Computed values

polar orthorhombic (Pca21) ZrO2 with In on 6.25% of the cation sites and compensating vacancies on 1.56% of the O sites, (001) film at 0% biaxial strain, one quasi-random Zr30In2O63 cell, uniform polarization reversal through the tetragonal structure; HSE06 on r2SCAN+rVV10 geometries (remark: not checked against measurements); switching barrier 31.9 meV per formula unit
bare Ru(0001), band of the Ru-O stretch of O bonded to C and Ru (2 modes per cell) at the reacting site before the step W(CO)5* → W(CO)4* + CO* (earlier: W(CO)6 dissociates at its bond to CO), 1.0 nm² cell; rev-vdW-DF2; mean length of the stretching bonds 2.202 Å
AlI₃ adsorbed on Al-terminated Al₃Ta(110) precovered with 7.2 Br per nm², 1.4 nm² cell; rev-vdW-DF2 (remark: the surface itself rearranges; the layer rearranges into a lower form than its reference; an adsorbed state may be short-lived; the layer has a lower arrangement that the search missed; may include a further rebuilding of the surface); net Bader charge on the adsorbate 0.04 e; work function change on adsorption 0.48 eV; highest harmonic wavenumber of the adsorbate 384 cm-1
amorphous InGaZnO₄ (a-InGaZnO₄), Ga atom (neighbours O at 1.80, 1.81 and 1.94 Å; nearest metal Zn at 2.89 Å; 1.78 Å from the defect) with the most spin in its sphere at an O vacancy holding one H (charge 0; as H on metal; the missing O was bonded to 2 Ga and 1 Zn; nearest metals Ga at 1.7 Å, Ga at 1.8 Å, Zn at 2.0 Å, Zn at 3.8 Å and In at 3.8 Å); r²SCAN (remark: not checked against measurements; a learned potential made the glass; it may ionize in a larger cell; this method's Ga and In couplings were 30 to 70% too small in two measured radicals; the isotropic part lacks core polarization; this form is never the stable one in HSE06); isotropic ⁶⁹Ga hyperfine coupling 2157 MHz; principal ⁶⁹Ga hyperfine value (smallest in size) 2083 MHz; principal ⁶⁹Ga hyperfine value (middle in size) 2086 MHz; principal ⁶⁹Ga hyperfine value (largest in size) 2302 MHz
dissociation of adsorbed Ti(N(CH₃)₂)4 into adsorbed Ti(N(CH₃)₂)3 and adsorbed N(CH₃)₂ on Ti₅Si₃(0001) with Si/Ti termination; RPBE//rev-vdW-DF2 (remark: this method puts whole depositions too far uphill; the program warned about an electronic state); reaction energy (each species adsorbed separately) -0.99 eV
gaseous SnCl2(OH2), name: aquadichlorotin; G0W0@ωB97X-D3(BJ)//ωB97X-D3(BJ) (remark: not checked against measurements); binding energy of occupied level 2 (counted from the highest, with levels of like energy grouped) 11.0 eV; binding energy of occupied level 3 (counted from the highest, with levels of like energy grouped) 11.4 eV; binding energy of occupied level 4 (counted from the highest, with levels of like energy grouped) 11.6 eV; binding energy of occupied level 5 (counted from the highest, with levels of like energy grouped) 11.9 eV; binding energy of occupied level 6 (counted from the highest, with levels of like energy grouped) 12.5 eV; binding energy of occupied level 7 (counted from the highest, with levels of like energy grouped) 14.0 eV
amorphous Ga-Zn mixed oxide with a molar Ga-to-Zn ratio of 1:5, O atom (bonded to 4 Zn at 1.92 to 2.07 Å), defect-free, quenched sample 6; LAK on r2SCAN geometries (remark: such values missed their lab check; a learned potential made the glass); quadrupole coupling C_Q of ¹⁷O 2.65 MHz
interstitial O near the Si(111)/SiO₂ interface, 2.9 Å into the amorphous SiO2 from interface 1, bonded to 1 O + 1 Si at charge 0, bonded to 2 Si at charge -2; HISS (remark: one site in one model; a metastable level in HSE06; the same calculation in HSE06 missed its lab check); transition level above valence band of Si (0/-1) 0.72 eV
bixbyite In₂O₃ [Ia3̄], Al_In–Zn_In, charge 0, spin 1/2, on the In site with 6 O at a mean 2.18 Å and the In site with 6 O at a mean 2.19 Å, about C1 symmetry, nucleus: In with 6 O at 2.12 to 2.24 Å, 2.24 Å from the atom with the most spin; PBEsol on HSE06 geometries (remark: a lower, rearranged state exists; the isotropic part lacks core polarization); isotropic ¹¹⁵In hyperfine coupling a -92.9 MHz; axial ¹¹⁵In hyperfine coupling b (A∥ = a + 2b) -2.12 MHz
bare Cu(111) surface, surface Cu atom (bonded to 9 Cu, and to 2 C and Co of the adsorbate; 0.2 Å above the adsorbate-free surface's top heavy atom) beside intact adsorbed dicobalt hexacarbonyl tert-butylacetylene, coverage 0.67 per nm²; PBEsol ΔSCF on r2SCAN+rVV10 geometries (remark: its lab check passed, but had no case like this; partly dissociated, with a bond stretched by over 18%); core-level Cu 2p3/2 binding energy (from the Fermi level, calibrated to one measured line) 932.87 eV; core-level Cu 2p3/2 binding-energy shift (relative to the substrate's own line) 0.06 eV
monoclinic ZrO₂ [P2₁/c], Si_Zr–Oᵢ, charge -1, spin 1/2, about C1 symmetry, nucleus: O with 1 Si at 1.63 Å and 1 Zr at 2.26 Å, part of the defect and with the most spin; DD-PBE0 on HSE06 geometries (remark: this charge is never the stable one); isotropic ¹⁷O hyperfine coupling a -87.7 MHz; axial ¹⁷O hyperfine coupling b (A∥ = a + 2b) -78.5 MHz; quadrupole coupling eQVzz/h of ¹⁷O -6.45 MHz; net spin on the atom (in its Voronoi cell) 0.466 electrons
clean cobalt (0001) surface, ordered monolayer of the sulfonic acid C10H5F17O3S (R-SO3H → RSO3* + ½ H2, R = 1H,1H,2H,2H-perfluorodecyl), 3.17 molecules per nm², 1 per cell; rev-vdW-DF2 (remark: not checked against measurements; uncertain by about 0.2 μB); change in the ferromagnetic slab's spin moment on coating 0.0 μB per molecule